{"formula": "Ag2NOF7", "sg": "P1", "xc": "r²SCAN+rVV10", "calculated band gap [eV]": 1.78}
{"formula": "Np₂Fe₃Co", "sg": "P6₃/mmc, #194", "xc": "r2SCAN meta-GGA", "density [g/cm³]": 12.31, "energy above competing phases [meV/atom]": 73, "cohesive energy [eV/atom]": 4.59, "states at Fermi level [per eV per atom]": 1.38}
{"formula": "Hg2CdS3", "sg": "C2", "xc": "r2SCAN meta-GGA", "energy of formation [eV/atom]": -0.41}
{"formula": "Cs₂Au₃ (0001) surface", "sg": "R3̄m, #166", "xc": "r²SCAN+rVV10", "surface energy [J/m2]": 0.09}
{"formula": "GeSiBr", "sg": "P3̄m1, #164", "case": "temperature: 300, bands: hse06, carriers: electrons, doping: 19", "xc": "strained cells' stresses (r²SCAN+rVV10)", "longitudinal modulus, as AMSET was given it [GPa]": 65}
{"formula": "PbHf₃O₈", "sg": "P4̄m2, #115", "xc": "HSE06 hybrid DFT", "volume [Å³/atom]": 14.5}
{"formula": "Ho₂BeAl₂B₇", "sg": "Amm2, #38", "xc": "r2SCAN meta-GGA", "phonon-limited resistivity at 300 K [μΩ cm]": 11.5}
{"formula": "Rb₂Sn₂O₃", "sg": "R3̄m, #166", "xc": "r2SCAN meta-GGA", "bulk modulus [GPa]": 29}
{"formula": "PaOs₂", "sg": "P6₃/mmc, #194", "xc": "r2SCAN meta-GGA", "density [g/cm³]": 18.91, "energy above competing phases [meV/atom]": 12, "cohesive energy [eV/atom]": 7.86, "states at Fermi level [per eV per atom]": 0.72}
{"formula": "MgNiF6", "sg": "R-3", "xc": "r2SCAN meta-GGA", "net moment [μB/atom]": 0.00}
{"formula": "SrSiO₃", "sg": "P1̄, #2", "xc": "r2SCAN meta-GGA", "lattice thermal conductivity along a at 300 K by the Boltzmann equation in r2SCAN [W/(m K)]": 2.24, "lattice thermal conductivity along b at 300 K by the Boltzmann equation in r2SCAN [W/(m K)]": 2.40, "lattice thermal conductivity along c at 300 K by the Boltzmann equation in r2SCAN [W/(m K)]": 2.28, "free path beyond which half of the heat is carried at 300 K by the Boltzmann equation in r2SCAN [nm]": 31.2, "mean lattice thermal conductivity with one isotope of each element at 300 K by the Boltzmann equation in r2SCAN [W/(m K)]": 2.44, "share of the heat-carrying phonons' scattering that is by four-phonon collisions at 300 K by the Boltzmann equation in r2SCAN [%]": 6.2}
{"formula": "MnTaTe", "sg": "F-43m", "case": "(311) surface, no spin", "xc": "r²SCAN+rVV10", "remark": "may be polar", "surface energy [J/m2]": 2.23}
{"formula": "Zn₂InAsSe₂", "sg": "P3m1, #156", "xc": "DD-r²SCANH with spin-orbit coupling", "calculated band gap [eV]": 1.21}
{"formula": "CaCo₂O₄", "sg": "P2₁/m, #11", "xc": "r²SCAN+rVV10", "net moment [μB/atom]": 0.00}
{"formula": "SmMn2O5", "sg": "Pbam", "xc": "r²SCAN+U", "remark": "4f moments left out", "net moment [μB/atom]": 0.00}
{"formula": "TaNb₂B₂ (310) surface", "sg": "P4/mbm, #127", "xc": "r2SCAN meta-GGA", "work function [eV]": 4.14}
{"formula": "cinnabar (HgS)", "case": "temperature: 300", "xc": "r²SCAN+rVV10", "lattice thermal conductivity in its best direction at 300 K by the Boltzmann equation in r2SCAN [W/(m K)]": 1.50, "mean lattice thermal conductivity with one isotope of each element at 300 K by the Boltzmann equation in r2SCAN [W/(m K)]": 1.16, "share of the heat-carrying phonons' scattering that is by four-phonon collisions at 300 K by the Boltzmann equation in r2SCAN [%]": 22.2, "free path beyond which half of the heat is carried at 300 K by the Boltzmann equation in r2SCAN [nm]": 15.1, "lattice thermal conductivity along a at 300 K by the Boltzmann equation in r2SCAN [W/(m K)]": 0.97, "lattice thermal conductivity along b at 300 K by the Boltzmann equation in r2SCAN [W/(m K)]": 0.97}
{"formula": "TlInS₂", "sg": "R3̄m, #166", "xc": "r2SCAN meta-GGA", "bulk modulus [GPa]": 54}
{"formula": "CaIrSi (101) surface", "sg": "Pnma, #62", "xc": "r2SCAN meta-GGA", "work function [eV]": 2.38}
{"formula": "La₄Ga₆O₁₅", "sg": "Cm, #8", "xc": "r2SCAN meta-GGA", "bulk modulus [GPa]": 123}
{"formula": "Y3AlTe6", "sg": "Cmc21", "xc": "r²SCAN+rVV10", "calculated band gap [eV]": 1.34}
{"formula": "NdTiNbO6", "sg": "P21/c", "xc": "r²SCANh", "remark": "4f moments left out", "net moment [μB/atom]": 0.00}
{"formula": "BaPbBiAsF₄", "sg": "P3m1, #156", "xc": "rev-vdW-DF2", "volume [Å³/atom]": 22.9}
{"formula": "Cs₂Zn₃SnTe₆", "sg": "C2/c, #15", "case": "temperature: 300", "xc": "r²SCAN+rVV10", "lattice thermal conductivity along c at 300 K by the Boltzmann equation in r2SCAN [W/(m K)]": 0.31}
{"formula": "PbSnTe2", "sg": "R-3m", "xc": "r²SCAN+rVV10", "volume [Å³/atom]": 33.0}
{"formula": "Y₃NS", "sg": "C2/m, #12", "xc": "DFT (PBEsol)", "shear modulus [GPa]": 58, "Young's modulus [GPa]": 142}
{"formula": "TiTa₂O₇", "sg": "C2/m, #12", "xc": "r²SCAN+U", "volume [Å³/atom]": 13.4}
{"formula": "cubic Hf₃N₄", "xc": "strained cells' levels (r²SCAN, without spin-orbit coupling)", "holes' deformation potential [eV]": 3.8}
{"formula": "Ti₃Se₄ (213̄0) surface", "sg": "P6₃/m, #176", "xc": "DFT (PBEsol)", "surface energy [J/m2]": 0.86}
{"formula": "IrTeSe", "sg": "Pnma, #62", "xc": "r2SCAN meta-GGA", "shear modulus [GPa]": 54, "Young's modulus [GPa]": 136}
{"formula": "Ca₂AgO₃", "sg": "C2/c, #15", "xc": "r2SCAN meta-GGA", "bulk modulus [GPa]": 112}
{"formula": "GaN", "sg": "P3m1, #156", "xc": "HSE06 hybrid DFT", "net moment [μB/atom]": 0.00}